DFT results

Calculations on NiRhO2 (space group R-3m) with r²SCAN+U yield a number of electrons in occupied 3d states per Ni atom of 8.2, a band center ε_3d − EF of occupied Ni states of -3.36 eV, a number of electrons in occupied 4d states per Rh atom of 7.7, a band center ε_4d − EF of occupied Rh states of -2.50 eV, a number of electrons in occupied 2p states per O atom of 5.0 and a band center ε_2p − EF of occupied O states of -4.51 eV.
With DFT-r2SCAN, we obtain for tetragonal Y2Pd3AlGe4 (space group P-4m2) a number of electrons in occupied 4d states per Y atom of 2.0, a band center ε_4d − EF of occupied Y states of -2.73 eV, a number of electrons in occupied 4d states per Pd atom of 9.3, a band center ε_4d − EF of occupied Pd states of -3.92 eV, a number of electrons in occupied 3p states per Al atom of 2.1 and a band center ε_3p − EF of occupied Al states of -4.65 eV.
Calculations on rhombohedral PbInI3 (space group R-3) with r²SCAN+rVV10 yield a number of electrons in occupied 5p states per I atom of 5.3 and a band center ε_5p − E_VBM of occupied I states of -2.43 eV.
Calculations on tetragonal Nb2RhSi2 (space group P4/mbm) with DFT-r2SCAN yield a number of electrons in occupied 4d states per Nb atom of 4.4, a band center ε_4d − EF of occupied Nb states of -2.73 eV, a number of electrons in occupied 4d states per Rh atom of 8.3, a band center ε_4d − EF of occupied Rh states of -3.17 eV, a number of electrons in occupied 3p states per Si atom of 2.7 and a band center ε_3p − EF of occupied Si states of -4.29 eV.
Calculations on Y8Te4SeS3 (space group R-3m) with r²SCAN+rVV10 yield a number of electrons in occupied 4d states per Y atom of 2.2, a number of electrons in occupied 5s states per Te atom of 1.6, a band center ε_5s − EF of occupied Te states of -12.62 eV, a number of electrons in occupied 5p states per Te atom of 4.6, a band center ε_5p − EF of occupied Te states of -4.20 eV and a number of electrons in occupied 4p states per Se atom of 4.5.
Calculations on trigonal Ag3ZnGa6 (space group P-3m1) with DFT-r2SCAN yield a number of electrons in occupied 4d states per Ag atom of 9.8, a band center ε_4d − EF of occupied Ag states of -5.48 eV, a number of electrons in occupied 3d states per Zn atom of 10, a band center ε_3d − EF of occupied Zn states of -7.91 eV, a number of electrons in occupied 4s states per Ga atom of 1.3 and a band center ε_4s − EF of occupied Ga states of -5.90 eV.
Calculations on rhombohedral Ti3IrSe8 (space group R-3m) with r²SCAN+rVV10 yield a number of electrons in occupied 3d states per Ti atom of 2.7, a band center ε_3d − EF of occupied Ti states of -2.80 eV, a number of electrons in occupied 5d states per Ir atom of 7.6, a band center ε_5d − EF of occupied Ir states of -3.04 eV, a number of electrons in occupied 4p states per Se atom of 4.4 and a band center ε_4p − EF of occupied Se states of -3.00 eV.
With DFT-r2SCAN, we obtain for trigonal SrHfTeO6 (space group P-31c) a number of electrons in occupied 2p states per O atom of 5.0 and a band center ε_2p − E_VBM of occupied O states of -1.82 eV.
Calculations on monoclinic Hf2ZnAs (space group P2_1/m) with DFT-r2SCAN yield a number of electrons in occupied 4p states per As atom of 3.8 and a band center ε_4p − EF of occupied As states of -4.64 eV.
With DFT-r2SCAN, we obtain for La7Ir2Te2 (space group Imm2) a number of electrons in occupied 5d states per La atom of 2.2, a band center ε_5d − EF of occupied La states of -1.91 eV, a number of electrons in occupied 4f states per La atom of 0.2, a band center ε_4f − EF of occupied La states of -1.88 eV, a number of electrons in occupied 5d states per Ir atom of 8.0 and a band center ε_5d − EF of occupied Ir states of -2.58 eV.
With r²SCAN+rVV10, we obtain for triclinic K2VSeS2 (space group P-1) a number of electrons in occupied 3p states per K atom of 6.0, a band center ε_3p − E_VBM of occupied K states of -13.93 eV, a number of electrons in occupied 3d states per V atom of 3.8, a band center ε_3d − E_VBM of occupied V states of -2.58 eV, a number of electrons in occupied 4p states per Se atom of 4.8 and a band center ε_4p − E_VBM of occupied Se states of -2.19 eV.
With DFT-r2SCAN, we obtain for La8IrGe2 (space group C2/m) a number of electrons in occupied 4s states per Ge atom of 1.4, a band center ε_4s − EF of occupied Ge states of -7.91 eV, a number of electrons in occupied 4p states per Ge atom of 2.9 and a band center ε_4p − EF of occupied Ge states of -1.81 eV.
With DFT-r2SCAN, we obtain for tetragonal Sr2BiGaO6 (space group I4/m) a number of electrons in occupied 4p states per Ga atom of 0.7, a band center ε_4p − E_VBM of occupied Ga states of -3.41 eV, a number of electrons in occupied 2p states per O atom of 5.1 and a band center ε_2p − E_VBM of occupied O states of -1.64 eV.
Calculations on monoclinic Pd8Al2Sn (space group C2/m) with DFT-r2SCAN yield a number of electrons in occupied 4d states per Pd atom of 9.4, a band center ε_4d − EF of occupied Pd states of -3.01 eV, a number of electrons in occupied 3p states per Al atom of 2.0, a band center ε_3p − EF of occupied Al states of -4.01 eV, a number of electrons in occupied 5s states per Sn atom of 1.3 and a band center ε_5s − EF of occupied Sn states of -8.13 eV.
Calculations on Sc4GaAlN2 (space group P-6m2) with DFT-r2SCAN yield a number of electrons in occupied 3p states per Al atom of 2.4, a band center ε_3p − EF of occupied Al states of -2.02 eV, a number of electrons in occupied 2p states per N atom of 4.2 and a band center ε_2p − EF of occupied N states of -4.04 eV.
With r²SCAN+rVV10, we obtain for PbCl2-type barium bromochloride a number of electrons in occupied 5p states per Ba atom of 6.0, a band center ε_5p − E_VBM of occupied Ba states of -10.87 eV, a number of electrons in occupied 4p states per Br atom of 5.8, a band center ε_4p − E_VBM of occupied Br states of -0.91 eV, a number of electrons in occupied 3p states per Cl atom of 5.8 and a band center ε_3p − E_VBM of occupied Cl states of -1.59 eV.
Calculations on orthorhombic EuMg3Ge3 (space group Cmcm) with DFT-r2SCAN yield a number of electrons in occupied 4p states per Ge atom of 3.7 and a band center ε_4p − EF of occupied Ge states of -3.05 eV.
With DFT-r2SCAN, we obtain for orthorhombic RbAgAc2F8 (space group Pmmm) a number of electrons in occupied 4p states per Rb atom of 5.9, a band center ε_4p − E_VBM of occupied Rb states of -8.19 eV, a number of electrons in occupied 4d states per Ag atom of 10, a band center ε_4d − E_VBM of occupied Ag states of -0.32 eV, a number of electrons in occupied 6d states per Ac atom of 0.8 and a band center ε_6d − E_VBM of occupied Ac states of -3.64 eV.
With DFT-r2SCAN, we obtain for La5In2Ge (space group Pbam) a number of electrons in occupied 5d states per La atom of 2.1, a band center ε_5d − EF of occupied La states of -1.46 eV, a number of electrons in occupied 4f states per La atom of 0.1, a band center ε_4f − EF of occupied La states of -0.95 eV, a number of electrons in occupied 5s states per In atom of 1.2 and a band center ε_5s − EF of occupied In states of -5.19 eV.
With r²SCAN+rVV10, we obtain for hexagonal RbK3ZnSb2 (space group P6_3/mmc) a number of electrons in occupied 5s states per Sb atom of 1.8, a band center ε_5s − E_VBM of occupied Sb states of -7.99 eV, a number of electrons in occupied 5p states per Sb atom of 4.7 and a band center ε_5p − E_VBM of occupied Sb states of -0.82 eV.
With DFT-r2SCAN, we obtain for monoclinic Sr2BiMgO6 (space group P2_1/c) a number of electrons in occupied 6s states per Bi atom of 0.9, a band center ε_6s − EF of occupied Bi states of -8.26 eV, a number of electrons in occupied 6p states per Bi atom of 1.1, a band center ε_6p − EF of occupied Bi states of -3.67 eV, a number of electrons in occupied 2p states per O atom of 5.1 and a band center ε_2p − EF of occupied O states of -1.49 eV.
With DFT-r2SCAN, we obtain for orthorhombic SrLaAu2 (space group Amm2) a number of electrons in occupied 5d states per La atom of 2.3, a band center ε_5d − EF of occupied La states of -2.15 eV, a number of electrons in occupied 4f states per La atom of 0.2, a band center ε_4f − EF of occupied La states of -2.32 eV, a number of electrons in occupied 5d states per Au atom of 9.7 and a band center ε_5d − EF of occupied Au states of -4.84 eV.
Calculations on cubic LiIrAl2 (space group Fm-3m) with DFT-r2SCAN yield a number of electrons in occupied 5d states per Ir atom of 8.3, a band center ε_5d − EF of occupied Ir states of -3.18 eV, a number of electrons in occupied 3p states per Al atom of 2.2 and a band center ε_3p − EF of occupied Al states of -3.94 eV.
Calculations on SrCaSn (space group Pnma) with DFT-r2SCAN yield a number of electrons in occupied 5s states per Sn atom of 1.7, a band center ε_5s − E_VBM of occupied Sn states of -6.52 eV, a number of electrons in occupied 5p states per Sn atom of 4.5 and a band center ε_5p − E_VBM of occupied Sn states of -1.03 eV.
Calculations on orthorhombic SmGa (space group Cmcm) with DFT-r2SCAN yield a number of electrons in occupied 5d states per Sm atom of 2.0, a band center ε_5d − EF of occupied Sm states of -1.39 eV, a number of electrons in occupied 4s states per Ga atom of 1.1, a band center ε_4s − EF of occupied Ga states of -5.97 eV, a number of electrons in occupied 4p states per Ga atom of 2.3 and a band center ε_4p − EF of occupied Ga states of -1.58 eV.
Calculations on orthorhombic Sr3Au5 (space group Cmcm) with DFT-r2SCAN yield a number of electrons in occupied 5d states per Au atom of 9.8 and a band center ε_5d − EF of occupied Au states of -4.51 eV.
Calculations on triclinic C20H20F6O4PS8 (space group P-1) with r²SCAN+rVV10 yield a number of electrons in occupied 2p states per C atom of 2.6, a band center ε_2p − EF of occupied C states of -6.86 eV, a number of electrons in occupied 1s states per H atom of 0.6, a band center ε_1s − EF of occupied H states of -6.86 eV, a number of electrons in occupied 3p states per P atom of 0.8 and a band center ε_3p − EF of occupied P states of -9.94 eV.
With DFT-r2SCAN, we obtain for orthorhombic HfTiSb (space group Pnma) a number of electrons in occupied 5d states per Hf atom of 3.3, a band center ε_5d − EF of occupied Hf states of -2.21 eV, a number of electrons in occupied 3d states per Ti atom of 3.0, a band center ε_3d − EF of occupied Ti states of -1.42 eV, a number of electrons in occupied 5s states per Sb atom of 1.4 and a band center ε_5s − EF of occupied Sb states of -10.68 eV.
With DFT-r2SCAN, we obtain for Sc2Mg2Hf (space group I4/mmm) a number of electrons in occupied 3d states per Sc atom of 1.9, a band center ε_3d − EF of occupied Sc states of -1.09 eV, a number of electrons in occupied 5d states per Hf atom of 3.2 and a band center ε_5d − EF of occupied Hf states of -1.18 eV.
Calculations on BaYTe2 (space group R3m) with r²SCAN+rVV10 yield a number of electrons in occupied 5p states per Ba atom of 6.0, a band center ε_5p − EF of occupied Ba states of -14.76 eV, a number of electrons in occupied 4d states per Y atom of 2.1, a number of electrons in occupied 5s states per Te atom of 1.7, a band center ε_5s − EF of occupied Te states of -12.13 eV and a number of electrons in occupied 5p states per Te atom of 4.9.
With DFT-r2SCAN, we obtain for trigonal ScRh3In2 (space group P-3m1) a number of electrons in occupied 3d states per Sc atom of 1.7, a band center ε_3d − EF of occupied Sc states of -2.98 eV, a number of electrons in occupied 4d states per Rh atom of 8.5, a band center ε_4d − EF of occupied Rh states of -2.77 eV, a number of electrons in occupied 5s states per In atom of 1.0 and a band center ε_5s − EF of occupied In states of -6.96 eV.
Calculations on tetragonal In12GaSn3 (space group P4/mmm) with DFT-r2SCAN yield a number of electrons in occupied 5s states per In atom of 1.3, a band center ε_5s − EF of occupied In states of -4.52 eV, a number of electrons in occupied 5p states per In atom of 1.7, a band center ε_5p − EF of occupied In states of -3.77 eV, a number of electrons in occupied 4s states per Ga atom of 1.4 and a band center ε_4s − EF of occupied Ga states of -4.89 eV.